DFT results

According to r2SCAN, an O vacancy with 2 N in place of 2 O beside it near the interface of amorphous Al2O3 on amorphous InGaZnO4 (2.0 Å into the amorphous Al2O3 from interface 1) (remark: one site in one model; shallow levels aren't counted; includes a wider rearrangement of the stack) has a stable charge with the Fermi level at the VBM of amorphous InGaZnO4 of 3 e and a stable charge with the Fermi level at the CBM of amorphous InGaZnO4 of 1 e.
According to HISS, missing O atom with N added, near the boundary of amorphous SiO<sub>2</sub> on amorphous InGaZnO<sub>4</sub> (model 2) (0.5 Å into the a-InGaZnO<sub>4</sub> from interface 1) (remark: one site in one model; shallow levels aren't counted; includes a wider rearrangement of the stack; a charge that is stable in HSE06 wasn't tried in r2SCAN) has a stable charge with the Fermi level at the VBM of amorphous InGaZnO4 of 3 e and a stable charge with the Fermi level at the CBM of amorphous InGaZnO4 of -1 e.